First-principles data

- MoW7 (P4/mmm, No. 123): DFT (LDA) computed band gap 0.00 eV
- Ag8In (I4/mmm, No. 139): DFT-r2SCAN average volume per atom 17.7 A^3/atom
- C15Bi2O15W3 (P-1, No. 2), at p = 2 GPa: DD-PBE0+SOC computed band gap 2.70 eV
- InGa3BBi5 (R3m, No. 160), lattice parameters set to InGa3BSb5 values: MGGAC density of states N(E) averaged over approximately EF ± 0.2 eV 0.065 states/eV per atom
- SiS2 (P6322): DFT-PBEsol conduction-band effective mass 0.40 m_0
- TaN (P63mc): DFT-PBEsol density of states N(E) averaged over approximately EF ± 0.2 eV 0.225 states/eV per atom, energy relative to the WC-type phase 450.9 meV/atom
- SrCaPd2O6 (Amm2, No. 38), -0.8% uniaxial strain parallel to [010]: MACE-MPA-0 (machine-learned potential) average volume per atom 12.1 A^3/atom
- BeZn3TeS3 (Amm2, No. 38): DFT-HSE06 computed minimum direct energy gap 2.476 eV, median energy of optical transitions 7.098 eV
- MgErNi4 (F-43m, No. 216): mBEEF average volume per atom 13.7 A^3/atom
- orthorhombic CrB: MGGAC computed band gap 0.00 eV [experiment: band gap 0 eV (orthorhombic, Bf type, metallic, no gap)]
- Lu2ScAlO6 (C2/m, No. 12), +1.5% uniaxial strain parallel to [010]: DFT-HSE06 computed minimum direct energy gap 5.542 eV, hole effective mass (harmonic mean over directions) 1.227 m_0
- orpiment (As2S3) (P21/c, No. 14), -1% equibiaxial strain in (010): r²SCAN0 computed minimum direct energy gap 3.843 eV [experiment: unstrained As2S3 (phase not stated): smallest direct gap 2.9 eV (single crystal, 10 K, strong direct-transition edge, optical absorption)]
- Au4CuGa (Cmmm, No. 65): MACE-MPA-0 (machine-learned potential) Voigt–Reuss–Hill shear modulus 15.77 GPa, Young's modulus E in the Hill approximation 45.33 GPa, Hill-averaged Poisson ratio 0.437, aggregate compressional wave velocity VP 3.039 km s⁻¹, polycrystalline shear wave velocity 1.016 km s⁻¹, θD^el 134.7 K
- YBO2Se (Cmc21): DFT-r2SCAN conduction-band effective mass 1.30 m_0
- Fe2B (I4/mcm), +1.2% biaxial strain in the (001) plane: r²SCAN+rVV10 (remark: doubtful) strain energy 2.885 meV/atom, mean in-plane stress σ∥ (positive = tensile) 4.362 GPa
- LaYbH2O4 (Pm, No. 6), -2.4% equibiaxial strain in (100): DFT-PBEsol strong-absorption edge at α = 10 × 10⁴ cm⁻¹ 4.990 eV, optical reflectivity at a wavelength of 589 nm 12.23 %, index of refraction at 589 nm 2.075, Im(ñ) at 589 nm 0.000, index of refraction at 193 nm 2.405, Im(ñ) at 193 nm 0.879
- Pd9AuSn2 (P-3m1, No. 164): SG4 average volume per atom 15.6 A^3/atom
- ScBN2 (P3m1, No. 156): rev-vdW-DF2 (remark: doubtful: the gap is so narrow that the bands may be crossed or inverted) computed minimum direct energy gap 0.162 eV
- Ta7VAu4 (I4mm): DFT-PBEsol computed band gap 0.00 eV
- Hf4NbCN4 (R3m, No. 160): DFT-PBEsol ΔHf -1.66 eV atom⁻¹
- CaAgAs (P-6m2, No. 187): DFT (LDA) bulk modulus B0 66 GPa
- BeCd5S2Te4 (P3m1): PET-OMat-S (machine-learned potential) average volume per atom 30.5 A^3/atom
- TiGeO4 (I41/amd, No. 141), lattice parameters set to ZrGeO4 values: rigid-ion Morse (force field) Voigt–Reuss–Hill shear modulus 71.88 GPa, Young's modulus E in the Hill approximation 185.2 GPa, single-crystal elastic constant C11 249.9 GPa, single-crystal elastic constant C12 125.5 GPa, single-crystal elastic constant C13 83.37 GPa, single-crystal elastic constant C33 232.9 GPa
- In2Te3 (Cmc21, No. 36), +0.5% equibiaxial strain in (001): HSE06+D3 unit-cell edge length a 4.402 Å, unit cell dimension b 21.92 Å, c 7.132 Å, density 5.910 g/cc, average nearest-neighbor distance ⟨dNN⟩ 2.807 Å, min. Te–1NN distance 2.746 Å [experiment: unstrained In2Te3 (F-43m): density 5.8 g/cm³]
- Mg2Zn3S3Te2 (R3m): MACE-MPA-0 (machine-learned potential) average volume per atom 25.3 A^3/atom
- As2SeOBr2 (Pm, No. 6): rev-vdW-DF2 ΔHf -0.60 eV atom⁻¹
- Au3Mg (I4/mmm, No. 139): r²SCAN+SOC computed band gap 0.00 eV
- HfCu2Zn (P4/mmm): DFT-r2SCAN ΔHf -0.09 eV atom⁻¹
- Cd5Zn2Se7 (R3m, No. 160), +1% equibiaxial strain in (0001): SevenNet-0 (machine-learned potential) strain energy 1.329 meV/atom, mean in-plane stress σ∥ (positive = tensile) 0.749 GPa
- Pd3Ag2 (P4/mmm): MVS density of states N(E) averaged over approximately EF ± 0.2 eV 0.770 states/eV per atom
- RhPd2Pt2 (C2/m, No. 12): PBEsol+SOC density of states N(E) averaged over approximately EF ± 0.2 eV 1.784 states/eV per atom
- In3Ga4P6As (Cm): vdW-DF3-opt2 (remark: doubtful: it includes the strain energy of another functional's geometry) ΔHf -0.29 eV atom⁻¹